* SrNi2As2O8 [R-3], neutral As-on-Ni antisite, 52-atom cell, from the pure elements: HSE06 (remark: doubtful: it includes the strain energy of another functional's geometry) formation energy E_f 5.8 eV
* Ba2InO6W [Fm-3m, #225], neutral W self-interstitial (W_i), pure-element reservoirs, 30-atom supercell: PBEsol formation energy E_f 7.9 eV
* CdS [P1, #1], neutral S vacancy (VS) (site 2 of 6), 36-atom host supercell, Cd-rich regime: TM (remark: doubtful: it includes the strain energy of another functional's geometry) formation energy E_f 1.2 eV
* As3CsMg2Zn2 [P-4m2, #115], neutral Mg vacancy (VMg), pure-element reservoirs, 32-atom supercell: LDA (remark: doubtful: it includes the strain energy of another functional's geometry) formation energy E_f 2.6 eV
* CaLaInSn [F-43m], neutral Sn-on-Ca antisite, 32-atom cell, from the pure elements: LDA (remark: doubtful: it includes the strain energy of another functional's geometry) formation energy E_f 1.0 eV
* Ag2BiF8Sr [P-1, #2], neutral Ag vacancy (VAg), pure-element reservoirs, 36-atom supercell: r2SCAN formation energy E_f 2.1 eV
* Al2As6In5Sb [Cm, #8], neutral H interstitial defect (H_i), pure-element reservoirs, 28-atom supercell: OFR2 (remark: doubtful: it includes the strain energy of another functional's geometry) formation energy E_f 1.6 eV
* Ag9Cu [Pmmm, #47], neutral Ag vacancy (VAg) (site 5 of 5), 40-atom host supercell, Cu-rich regime: PBEsol formation energy E_f 1.0 eV
* MgS2TeZn2 [P3m1, #156], neutral Mg-on-Zn antisite defect (MgZn) (next to 1 S and 3 Te), pure-element reservoirs, 54-atom supercell: HSE06 (remark: doubtful: it includes the strain energy of another functional's geometry) formation energy E_f -0.6 eV
* Mg5O6Zn [P-3m1, #164], neutral O vacancy (VO) (site 1 of 3), pure-element reservoirs, 48-atom supercell: r2SCAN+D4 formation energy E_f 7.5 eV
* Nb2SSe3 [P-6m2], neutral N interstitial, 36-atom cell, from the pure elements: r2SCAN+D3(BJ) formation energy E_f 0.9 eV
* MgSn3O4, neutral Mg vacancy in a sheet, 32-atom cell, from the pure elements: LDA (remark: doubtful: it includes the strain energy of another functional's geometry) formation energy E_f 5.2 eV
* LiO [P42/mnm], neutral Li vacancy, 32-atom cell, Li-rich: PBEsol formation energy E_f 3.7 eV
* CrMnRuSb [F-43m, #216], neutral Cr vacancy (VCr), pure-element reservoirs, 32-atom supercell: r2SCAN formation energy E_f -1.4 eV
* Ge3SiSn3 [Cm, #8], neutral Sn vacancy (VSn) (site 4 of 6), pure-element reservoirs, 42-atom supercell: optB88-vdW (remark: doubtful: it includes the strain energy of another functional's geometry) formation energy E_f 0.6 eV
* La4Ni3Sb8 [Fmm2, #42], neutral Sb vacancy (VSb) (site 2 of 3), pure-element reservoirs, 30-atom supercell: r2SCAN formation energy E_f 1.1 eV
* CaMg6In4 [P-6m2], neutral Mg vacancy (11-fold site), 33-atom cell, from the pure elements: r2SCAN+SOC (remark: doubtful: it includes the strain energy of another functional's geometry) formation energy E_f 0.9 eV
* In6NPSb4 [Pmm2], neutral In vacancy (next to 2 P and 2 Sb), 24-atom cell, from the pure elements: PBEsol formation energy E_f 2.6 eV
* Al3AuZr2 [R-3m, #166], neutral Al vacancy (VAl), pure-element reservoirs, 48-atom supercell: PET-OMAD-S (machine-learned potential) formation energy E_f 2.3 eV
* Ca2Zn2In [P4/mbm], neutral O interstitial, 30-atom cell, from the pure elements: r2SCAN+D4 (remark: doubtful: a label or description may not fit the structure that was computed) formation energy E_f -3.8 eV
* Co2Ni2GeSi3 [Pm], neutral Si-on-Ge antisite, 32-atom cell, from the pure elements: HSE06 (remark: doubtful: it includes the strain energy of another functional's geometry) formation energy E_f -0.5 eV
* YScN2 [P-3m1], neutral N vacancy (next to 3 Sc and 3 Y), 48-atom cell, from the pure elements: PBEsol formation energy E_f 3.2 eV
* CuHgInTe3 [Cm, #8], neutral Cu self-interstitial (Cu_i), pure-element reservoirs, 36-atom supercell: PBEsol (remark: doubtful) formation energy E_f 1.0 eV
* GaIn7Se8, neutral Se-on-In antisite defect (SeIn) (site 1 of 3) in a sheet, pure-element reservoirs, 32-atom supercell: r2SCAN+D3(BJ) (remark: doubtful: it includes the strain energy of another functional's geometry) formation energy E_f 2.5 eV